First-principles data

Calculations on L12 Co₃Ta with vdW-DF-cx yield a lowest Γ-point phonon frequency excluding acoustic modes (imaginary reported as negative) of 172.3 cm^-1.

With LC-ωPBE, we obtain for Li3LaSb2 [P-3m1] a lowest Γ-point phonon frequency excluding acoustic modes (imaginary reported as negative) of 93.12 cm^-1.

With DFT (LDA), we obtain for CuZnHgBTe4 [I-4] a lowest Γ-point phonon frequency excluding acoustic modes (imaginary reported as negative) of 35.09 cm^-1.

With MACE-MPA-0 (machine-learned potential), we obtain for YTiInGa [F-43m] (remark: not the ground state) a lowest Γ-point phonon frequency excluding acoustic modes (imaginary reported as negative) of 107.1 cm^-1.

With rev-vdW-DF2, we obtain for GaIr₂Ti [No. 225] a lowest Γ-point phonon frequency excluding acoustic modes (imaginary reported as negative) of -39.22 cm^-1.

Calculations on AuO₆Sr₂Y [No. 225] with DFT (r2SCAN) yield a lowest Γ-point phonon frequency excluding acoustic modes (imaginary reported as negative) of -160.9 cm^-1, a ⟨ε_∞⟩ of 4.898, a static refractive index n(0) averaged over directions of 2.213 and an extraordinary minus ordinary refractive index of 0.000.

With DFT (r2SCAN), we obtain for CdInPt₂ [No. 25] a lowest Γ-point phonon frequency excluding acoustic modes (imaginary reported as negative) of 21.45 cm^-1.

With DFT (LDA), we obtain for Ag₄AuCu [No. 12] a lowest Γ-point phonon frequency excluding acoustic modes (imaginary reported as negative) of 65.92 cm^-1.